Simulation summary

tetragonal ZrAl₂MgO₆ (P4/mmm) was studied in PW91, where its theoretical smallest direct gap equals 2.623 eV. Within PBE+U, monoclinic MnCrIn₂O₆ (P2₁/c) is found to have a theoretical Eg sampled on the k-grid (possibly larger than the full-zone gap, set to 0 when less than 0.1 eV) of 1.32 eV. Within DFT-LDA, 2H-tin disulfide (P3̄m1) is found to have a lowest zone-center optical phonon frequency (negative if imaginary) of 204.6 cm^-1. Within r2SCAN meta-GGA, tetragonal CdRbSb (P4/nmm) (+2.4% biaxial strain in the (001) plane) is found to have a lowest zone-center optical phonon frequency (negative if imaginary) of 43.28 cm^-1.